First-principles data

* MgLaAg<sub>2</sub>Zn<sub>2</sub> [No. 164]: DFT-PBEsol electronic DOS in a window of about ±0.2 eV centered on the Fermi energy 0.670 states/eV per atom
* TaRuNiCu [No. 47], -1.6% isotropic strain within the (001) plane: LAK electronic DOS in a window of about ±0.2 eV centered on the Fermi energy 0.187 states/eV per atom, ⟨v<sub>F</sub>⟩ 4.228 10⁵ m/s
* AgCu2Pt [Ama2]: SCAN electronic DOS in a window of about ±0.2 eV centered on the Fermi energy 0.334 states/eV per atom
* Ti<sub>5</sub>Si [No. 155]: TM electronic DOS in a window of about ±0.2 eV centered on the Fermi energy 0.893 states/eV per atom
* Ru<sub>2</sub>GeSb [No. 26]: DFT-PBEsol electronic DOS in a window of about ±0.2 eV centered on the Fermi energy 0.394 states/eV per atom, arithmetic mean of the Voigt and Reuss shear moduli 81.51 GPa, modulus of elasticity (Hill average) 211.3 GPa, Poisson's ratio from the Hill-averaged bulk and shear moduli 0.296, longitudinal sound speed in the polycrystalline material 5.281 km s⁻¹, speed of sound (shear waves, polycrystal) 2.840 km s⁻¹
* Ti<sub>2</sub>Pb [No. 63]: DFT (r2SCAN) electronic DOS in a window of about ±0.2 eV centered on the Fermi energy 1.159 states/eV per atom
* Ti<sub>2</sub>MoGa<sub>2</sub> [No. 12]: MS0 electronic DOS in a window of about ±0.2 eV centered on the Fermi energy 0.615 states/eV per atom
* HfZrCrMo<sub>3</sub> [No. 160]: HISS (remark: doubtful: the average over energy may be far from the value at the Fermi level itself, and can even change the other way) electronic DOS in a window of about ±0.2 eV centered on the Fermi energy 0.374 states/eV per atom